Simulation summary

r2SCAN+rVV10 gives the etch step I(g) → I (on its neighbour Si), with the surface's Si-Si (the named bond) parted, and Si-H formed (the first reaction of I• near the Si-Si dimer bond of (*Si)2(*SiH)SiI) on Si(100)-(2×1), with one H on each dimer atom (1.18 nm² cell) a d(Si–I) of the new bond in the product of 2.47 Å. transition-state theory on rev-vdW-DF2 gives one Ge adatom on H-terminated Ru(0001) with H in every fcc hollow (remark: the same calculation in r2SCAN+rVV10 missed its lab check on barriers; the prefactor is assumed, and may be tenfold off) a jump rate per path along the easiest diffusion direction at 25 °C of 0.011 s⁻¹, a jump rate per path along the easiest diffusion direction at 100 °C of 13 s⁻¹, a jump rate per path along the easiest diffusion direction at 250 °C of 43000 s⁻¹ and a jump rate per path along the easiest diffusion direction at 400 °C of 4.2e+06 s⁻¹.